crystal; system; method; remark; ¹⁷O quadrupolar coupling constant C_Q [MHz]
amorphous InGaZnO4 (cooled at 3 K/ps); "O atom (bonded to 2 In and 1 Zn; 3.49 Å from the defect) at an O vacancy holding one H (charge -1; as H on metal; the missing O was bonded to 2 Ga and 2 Zn; nearest metals Zn at 1.3 Å, Zn at 1.6 Å, Ga at 2.3 Å, In at 2.8 Å and Ga at 3.2 Å)"; HSE06 on r2SCAN geometries; "such values missed their lab check; a learned potential made the glass; it may ionize in a larger cell; metals trap two of the electrons, and in HSE06 such forms are almost never as stable as charge +1"; 6.60
amorphous oxide with a metal composition of In:Ga:Zn = 1:1:2; "O atom (bonded to 2 In and 2 Zn; 3.00 Å from the defect) at an O vacancy holding two H (charge +2; as one H on metal and a hydroxyl; the missing O was bonded to 1 In, 1 Ga and 2 Zn; nearest metals In at 2.0 Å, Zn at 2.2 Å, Zn at 2.4 Å, Ga at 2.6 Å and Zn at 3.5 Å)"; HSE06 on r2SCAN geometries; "such values missed their lab check; a learned potential made the glass; includes a lasting rearrangement of the glass"; 1.15